First-principles data

Ga5AlAs2Sb4 (P3m1) by hybrid DFT (HSE06) -> computed band gap 0.23 eV